| compound | symmetry | case | theory | remark | result | measured |
|---|---|---|---|---|---|---|
| La2LuScO6 | P-6m2, hexagonal | - | r2SCAN+D3(BJ)-ATM | - | lowest optical phonon at the zone centre (negative if imaginary) 85.97 cm⁻¹; mean electronic relative permittivity 3.577; long-wavelength refractive index (mean over directions) 1.891; birefringence (extraordinary less ordinary index) 0.249 | - |
| Sc3Ni2Zn | P4/mmm, tetragonal | in the Sc3Pd2Zn lattice | PET-OMat-S (machine-learned potential) | - | lowest optical phonon at the zone centre (negative if imaginary) 73.12 cm⁻¹ | - |
| CrFe4Ni | F-43m | - | PET-OMat-S (machine-learned potential) | - | lowest optical phonon at the zone centre (negative if imaginary) 84.15 cm⁻¹ | - |
| LaBiFeAlO6 | R3, rhombohedral | - | MACE-MPA-0 (machine-learned potential) | not the ground state | lowest optical phonon at the zone centre (negative if imaginary) 89.36 cm⁻¹ | - |
| Ba2Ca2SiGeSe8 | Pm, monoclinic | - | DFT-HSE06 | - | lowest optical phonon at the zone centre (negative if imaginary) -51.86 cm⁻¹ | - |
| AuInTe4 | C2/m | +1.5% biaxial strain in the (001) plane | DFT-PBEsol | - | lowest optical phonon at the zone centre (negative if imaginary) -46.67 cm⁻¹ | - |
| ilmenite LN | - | - | DFT-r2SCAN | - | lowest optical phonon at the zone centre (negative if imaginary) 173.6 cm⁻¹; mean electronic relative permittivity 4.152; long-wavelength refractive index (mean over directions) 2.038; birefringence (extraordinary less ordinary index) -0.387 | LiNbO3 (R3c): electronic permittivity = 4.5 (single crystal, at 1060 nm, square of refractive index at 1.06 um), refractive index = 2.2 (at 1060 nm, 298 K), size of the birefringence = 0.0898 (single crystal, at 650 nm) |
| KLa2NbO6 | C2/m, monoclinic | (001)-plane biaxial strain: +1% | DFT-PBEsol | - | lowest optical phonon at the zone centre (negative if imaginary) 89.32 cm⁻¹ | - |